crystal, symmetry, experiment, method, result
EuSiF6, R-3, -, r2SCAN, ρ 4.47 g/cc; decomposition energy ΔE_d (compound minus competing phases) 35 meV atom⁻¹; E_coh 5.23 eV atom⁻¹
Th3Mn2Co2Si4, I4mm, -, r2SCAN, calculated band gap 0.00 eV
YCu2, P6/mmm, -, PBE, total magnetic moment per atom 0.00 Bohr magnetons per atom
Sr2Fe2O5, I4/mmm, "Sr2Fe2O5 (Pnma): ordered moment = 4.5 μB (for Fe, 77 K)", r2SCAN+U, maximum local magnetic moment 3.60 μB; saturation magnetic polarisation J_s 0.00 T; E(lowest non-FM order) − E(FM) -310 meV per magnetic atom
K2Ca3Ge8, C2/m, -, r2SCAN, formation energy from the elements -0.40 eV atom⁻¹
La2SbO2, I4/mmm, -, r2SCAN, total magnetic moment per atom 0.00 Bohr magnetons per atom
YNi3, R-3m, saturation moment per atom = 0.03 μB (magnetic measurement), r2SCAN, total magnetic moment per atom 0.16 Bohr magnetons per atom
NaAuF4, Pcca, "NaAuF4 (KBrF4 type, I4/mcm): density = 5.88 g/cm³ (powder, X-ray density)", r2SCAN, ρ 5.73 g/cc; E_coh 3.18 eV atom⁻¹
MgCoSe2, P-4m2, -, r2SCAN, atomic volume 23.8 Å3/atom
FeAl2BO6, Pmn2_1, -, r2SCAN+U, formation energy from the elements -2.72 eV atom⁻¹
Na3Cd2Bi3, Cmcm, -, r2SCAN+rVV10, total magnetic moment per atom 0.00 Bohr magnetons per atom
MnVO4, Pc, -, r2SCAN+U, formation energy from the elements -2.17 eV atom⁻¹